Calculated properties

Task: estimate the r2SCAN result for Sb substituting for S (3-fold site) in Tl2Cu2ZrS4 (P-1) (1 in 12) (remark: doubtful: the moment doesn't fit the electron count, so bands are partly filled on this k-mesh).
Answer: total spin moment per cell 0.778 μ_B and maximum local spin moment 0.103 μ_B